Calculated properties

compound & case & method & remark & m*_opt (holes) [m0] & bare plasma energy [eV] \\
\hline
CdTe (F-43m) at a substitutional Sb doping level of 4.5×10²⁰ cm⁻³ (Te-site dopant fraction x = 3.12%) & periodic impurity array (q = 0), undoped r2SCAN+rVV10 latt. params., w/o SOC & LAK on r2SCAN geometries & the same calculation in HSE06 missed its lab check; the mass is rough, as the band is strongly mixed & 0.629 & 0.995 \\